Calculated properties

Formula & Space group & Method & Remark & Result & lab value \\
\hline
NaInI4O12 & P2_1/c & r2SCAN+rVV10 shifted to the HSE06 gap & - & photon energy at which the direct absorption coefficient reaches 1 μm⁻¹ 4.69 eV; calculated absorption onset relative to the band gap 0.19 eV; photon energy at which the direct absorption coefficient reaches 10 μm⁻¹ 4.83 eV; direct contribution to the absorption coefficient at 589 nm 0.00 per μm; ideal solar cell efficiency for a 0.5 μm thick absorber with direct absorption only 0.0 % & - \\
AsI3 & P-31m & r2SCAN shifted to the HSE06 gap+SOC & - & real part of the refractive index at 589 nm with the electric field perpendicular to c 3.94; index of refraction for c-polarized light (589 nm) 3.39 & AsI3 (hexagonal, R-3): refractive index 2.59 (at 589 nm, in the basal plane, approximate), refractive index 2.23 (at 589 nm, along c, approximate) \\
IrHf6Te2 & P-62m & DFT-r2SCAN & - & dNN(Hf–Ir) 2.65 Å; dNN(Hf–Te) 2.97 Å & - \\
Nb3AlB8 & P6/mmm & DFT-r2SCAN & metallic, and in good metals electrons carry most of the heat & B/G 1.51; longitudinal wave velocity 8.97 km s⁻¹; vt 5.32 km s⁻¹; mean acoustic wave velocity 5.89 km s⁻¹; θD 840 K; lower limit of lattice thermal conductivity 2.5 W m-1 K-1 & - \\
Mg10CaLi2 & Fmmm & DFT-r2SCAN & - & enthalpy of formation -0.03 eV/atom & - \\
Sc5Ru4Sn & P4/mmm & DFT-r2SCAN & - & absorption cross section per unit volume of a small sphere in water from 400 to 700 nm 13 μm²/μm³; absorption cross section per unit volume of a small sphere in water from 700 to 1350 nm 6.8 μm²/μm³ & - \\
Co3Ir & Pm-3m & DFT-r2SCAN & - & enthalpy of formation 0.02 eV/atom & - \\
Sr2CrOsO6 & R-3 & r2SCAN+U & - & hole effective mass mh* in the (001) plane 2.1 m0; hole eff. mass (c direction) 2.2 m0 & - \\
CrMgB4 & I-4m2 & DFT-r2SCAN & - & bulk modulus K 198 GPa & - \\
OsCa2Na3O6 & C2/m & r2SCAN shifted to the HSE06 gap & - & n(589 nm) nearly ⊥ ab 1.96; n(589 nm) at 3° from the a axis 2.01; index of refraction along b at a wavelength of 589 nm 2.01 & - \\
BiInPt2Ti2 & I-42d & DFT-r2SCAN & - & calculated energy band gap 0.87 eV & - \\
CuBiSrS3 & P2_1/m & r2SCAN shifted to the HSE06 gap+SOC & - & calculated absorption onset relative to the band gap 0.30 eV; photon energy at which the direct absorption coefficient reaches 10 μm⁻¹ 2.50 eV; direct contribution to the absorption coefficient at 589 nm 3.4 per μm; ideal solar cell efficiency for a 0.5 μm thick absorber with direct absorption only 25.1 % & - \\